1. Rh (Fm-3m), (111) surface, sites: 1: RPA, on RPBE's structures adsorption energy of S in the RPA -2.21 eV
2. Li3Ir2Al3 (R3m, No. 160), (0001) face, sites: 1: RPA, on RPBE's structures adsorption energy of S in the RPA -1.99 eV